Simulation summary

ordered Ta0.5Nb0.5P in Pc, (010)-oriented surface, 9.4 Å thick film by DFT-LDA (remark: doubtful: it includes the strain energy of another functional's geometry) => surface energy 2.83 J/m2
Ti2NbCN2 in I4/mmm, (110)-oriented surface, 8.6 Å thick film by DFT-LDA (remark: doubtful: it includes the strain energy of another functional's geometry) => surface energy 1.82 J/m2
Zn2Al7 in P-31m, (10-10) surface, 12.7 Å film by HSE06 hybrid DFT (remark: doubtful: it includes the strain energy of another functional's geometry) => surface energy 0.96 J/m2
Sr2Au3Ag in Cm, (010)-oriented surface, 7.1 Å thick film by MACE-MPA-0 (machine-learned potential) => surface energy 0.63 J/m2
CdGePAs in Cc, (010)-oriented surface, 4.1 Å thick film by r2SCAN meta-GGA => surface energy 0.53 J/m2
InGa2Sb3 in C222_1, (010)-oriented surface, 9.4 Å thick film by GGA-PBEsol (remark: doubtful: the cells may differ in a second way, such as a distortion that only some of them made, so their differences needn't come from the stated change) => surface energy 0.36 J/m2
SrAu6Si in R-3m, (10-10)-oriented surface, 9.7 Å thick film by vdW-DF2 (remark: doubtful: it includes the strain energy of another functional's geometry) => surface energy 0.56 J/m2
YTaN2O in Pmc2_1, (110)-oriented surface, 12.5 Å thick film by optB86b-vdW (remark: doubtful: it includes the strain energy of another functional's geometry) => surface energy 1.67 J/m2